Simulation summary

We ran anisotropic Eliashberg theory in r²SCAN on tetragonal Al2MoZn [I4/mmm, tetragonal] and found that its superconducting transition temperature from anisotropic Eliashberg theory with the r2SCAN functional is 0.7 K.